DFT results

In4Pd6SnPb [C2/m, No. 12]; DFT-HSE06; calculated band gap Eg 0.00 eV
C18H12CuS12 [P-1, No. 2]; optB88-vdW; calculated band gap Eg 0.00 eV
SeO2 [P212121]; HSE06+D3; calculated band gap Eg 4.79 eV
ordered Ge0.5Si0.5O2 [I41md, No. 109], +3% biaxial strain in the (001) plane; GW (G0W0 from PBE); calculated band gap Eg 5.31 eV
TaMn4Au [F-43m, No. 216]; DFT-HSE06; calculated band gap Eg 0.00 eV
KAlSeTe [I212121, No. 24]; DFT-HSE06; calculated band gap Eg 3.40 eV
Co3Si [P63/mmc, No. 194]; r²SCAN+rVV10; calculated band gap Eg 0.00 eV; vs experiment: Co3Si (phase not stated): band gap 0 eV (metallic, no gap)
MgZnSnAl2 [I4mm, No. 107]; DFT-HSE06; calculated band gap Eg 0.00 eV
ScHf2N3 [P-3m1, No. 164]; DFT-r2SCAN; calculated band gap Eg 0.00 eV
C12H12N2Te2 [P-1, No. 2], at 2 GPa; DFT-r2SCAN; calculated band gap Eg 1.37 eV
ordered Hf0.25Ti0.75O2 [Cm, No. 8], -2% biaxial strain in the (100) plane; PBE0; calculated band gap Eg 4.69 eV
Cs2Ag2ZrSe4 [C222, No. 21], C222 order with 100% unlike pairs; DFT-HSE06; calculated band gap Eg 2.71 eV